Calculated properties

compound & symmetry & theory & remark & relative energy vs. the P21/m ordering with 0% heteroatomic pairs [meV/atom] \\
\hline
ordered W$_{0.5}$Mo$_{0.5}$O$_{3}$ & Pm & DFT (LDA) & doubtful: it includes the strain energy of another functional's geometry & -1.286 \\